Computed values

| Compound | Symmetry | Method | Partial DOS of Fe 3d states at E_F per eV and Fe atom | Partial DOS of Al 3p states at E_F per eV and Al atom | Partial DOS of H 1s states at E_F per eV and H atom |
|---|---|---|---|---|---|
| Fe7Al3H2 | Cmmm | r2SCAN | 0.59 | 0.28 | 0.026 |